DFT results

HSE06 gives tetragonal Zn3MnTe4 (space group P-42m) a largest single-site spin moment (m_max) of 4.603 μB. AM05 gives orthorhombic VMgO3 (space group Cmcm) (-1% uniaxial strain along [001]) a largest single-site spin moment (m_max) of 0.977 μB. PBEsol+U predicts that LuNiF6 (space group R-3) has a largest single-site spin moment (m_max) of 2.375 μB. HSE06 predicts that orthorhombic TiV2O5 (space group Cmcm) has a largest single-site spin moment (m_max) of 1.613 μB. PBEsol gives cubic AgMoFr2Br6 (space group Fm-3m) a largest single-site spin moment (m_max) of 2.266 μB, a Poisson's ratio (Voigt–Reuss–Hill average) of 0.334, an isotropic aggregate VP of 2.751 km/s, an aggregate shear-wave velocity VS of 1.373 km/s and a Debye temperature from elastic constants of 145.5 K.